Calculated properties

DD-PBE0 predicts that O-vacancy defect in an a-Ga-Zn-O film composition of Ga:Zn = 1:2 (atomic) (simulation cell of 156 atoms, sample ID 6) (remark: a learned potential made the glass; not checked against measurements) has a long-range migration barrier from the deepest site (charge +2) of 1.16 eV.